Compound	Symmetry	Case	Theory	Remark	Result
NiAg	Cmmm	-	GGA-PBEsol	-	average Fermi velocity 2.998 10⁵ m/s; max. atomic spin moment ms 0.188 Bohr magnetons
InBi	P4/nmm	-1.2% [001] uniaxial strain	PBEsol+SOC	-	average Fermi velocity 4.831 10⁵ m/s
In2NAs	R3m	-	GGA-PBE	doubtful	average Fermi velocity 3.631 10⁵ m/s
BaSi	Cmcm	biaxially strained by +3% in the (001) plane	GGA-PBE	doubtful	average Fermi velocity 3.069 10⁵ m/s
LaHg2	P6/mmm	-	LAK	doubtful	average Fermi velocity 4.896 10⁵ m/s
ordered PdGe0.5Si0.5	P4mm	-	revTPSS	-	average Fermi velocity 7.268 10⁵ m/s
dhcp Al	P6_3/mmc	-	LDA	doubtful	average Fermi velocity 12.89 10⁵ m/s
Ge	P63/mmc	-	r²SCAN	doubtful	average Fermi velocity 13.77 10⁵ m/s
ZnSiPSb	Pmm2	-	GGA-PBE	-	average Fermi velocity 3.059 10⁵ m/s
TiWN2	P-6m2	+1% biaxial strain in the (0001) plane	GGA-PBEsol	-	average Fermi velocity 2.638 10⁵ m/s; strain energy Es 4.162 meV per atom; average in-plane stress (σxx + σyy)/2 (tensile > 0) 7.034 GPa
GaBNSb	P3m1	-	r²SCAN+rVV10	doubtful	average Fermi velocity 9.416 10⁵ m/s
CoPtSi2	P4mm	-	GGA-PBEsol	-	average Fermi velocity 3.559 10⁵ m/s
YCd	Pm-3m	-	optB88-vdW	-	average Fermi velocity 2.935 10⁵ m/s
NiAgPt2	P4/mmm	at the lattice parameters of NiAgCu2	rSCAN	doubtful	average Fermi velocity 4.746 10⁵ m/s
ordered AlAs0.5Sb0.5	P4/mmm	at 4 gigapascals	TPSS	doubtful	average Fermi velocity 6.215 10⁵ m/s
SnSb	P4/mmm	-	WC	doubtful	average Fermi velocity 11.68 10⁵ m/s
Cd2BiCl	R3m	-	GGA-PBE	doubtful	average Fermi velocity 3.409 10⁵ m/s
YC2	P6/mmm	at the lattice parameters of YB2	r²SCAN	doubtful	average Fermi velocity 7.158 10⁵ m/s
Nb2AsP	Imm2	+2% biaxial strain in the (100) plane	PBE+SOC	doubtful: the k-mesh, or the interpolation on it, may be too coarse	average Fermi velocity 3.380 10⁵ m/s
B2 PdCu	Pm-3m	at 12 GPa	GGA-PBEsol	-	average Fermi velocity 3.772 10⁵ m/s; orientationally averaged unscreened plasma frequency 6.233 eV; (ρλ)_avg over directions 8.104 10⁻¹⁶ Ω m²
NiZn	P-6m2	-	LDA	doubtful	average Fermi velocity 4.370 10⁵ m/s
FeCoPt	P3m1	-	GGA-PBEsol	-	average Fermi velocity 2.710 10⁵ m/s
LuIn3	Pm-3m	-	rSCAN	doubtful	average Fermi velocity 7.582 10⁵ m/s
AlCd2	I4/mmm	on the lattice of AlAu2	AM05	doubtful	average Fermi velocity 12.92 10⁵ m/s
TiCo2Hg	Fm-3m	at the lattice parameters of TiCo2Sn	GGA-PBEsol	-	average Fermi velocity 2.703 10⁵ m/s; max. atomic spin moment ms 0.000 Bohr magnetons
MoPt2-type VNi2	-	biaxially strained by -1% in the (100) plane	LDA	-	average Fermi velocity 3.568 10⁵ m/s; strain energy Es 3.233 meV per atom; average in-plane stress (σxx + σyy)/2 (tensile > 0) -4.606 GPa
ZrSe2	Fm-3m	-	GGA-PBE	-	average Fermi velocity 3.248 10⁵ m/s
FeCoPtNi	Pmmm	-	TPSS	doubtful	average Fermi velocity 3.973 10⁵ m/s
LiIr	P-6m2	-	GGA-PBEsol	-	average Fermi velocity 4.380 10⁵ m/s; orientationally averaged unscreened plasma frequency 7.106 eV; ab-plane unscreened plasma frequency 8.695 eV; c-axis unscreened plasma energy 0.515 eV; (ρλ)_avg over directions 7.928 10⁻¹⁶ Ω m²; resistivity–mean free path product in the basal plane 5.301 10⁻¹⁶ Ω m²
TiNbRu2	Fm-3m	at 5 GPa	r²SCAN	-	average Fermi velocity 3.649 10⁵ m/s
NiAl3	R-3m	biaxially strained by +1.5% in the (0001) plane	rSCAN	doubtful	average Fermi velocity 6.644 10⁵ m/s
ordered TiSi0.5Sn0.5	Pmmm	-	LDA	doubtful	average Fermi velocity 3.474 10⁵ m/s